DFT results

When the Ga-H pair (Ga_{Mg}–H_{i}) in rock salt magnesium oxide (charge +1, spin 1/2, about C4v symmetry, nucleus: Mg with 6 O at 2.04 to 2.20 Å and 1 H at 2.28 Å, 2.28 Å from the atom with the most spin, mean of 4 alike) is calculated with HSE (remark: this charge is never the stable one; the isotropic part lacks core polarization), the isotropic part of the ²⁵Mg hyperfine tensor is 0.53 MHz and the ²⁵Mg axial hyperfine parameter b (A∥ = a + 2b) is -0.15 MHz.